First-principles data

SCAN run on Al₃IrCo₂ (P-3m1) (remark: doubtful: it includes the strain energy of another functional's geometry) finished: mixing energy relative to CoAl and IrAl in the Pm-3m structure = -14.17 meV/atom